Within LDA, trigonal ordered W0.5Mo0.5B2 in P-3m1 (P-3m1 atomic arrangement with 0% mixed pairs) (remark: doubtful: it includes the strain energy of another functional's geometry) is found to have an energy relative to the P-3m1 ordering with 14% unlike pairs of 1.867 meV per atom.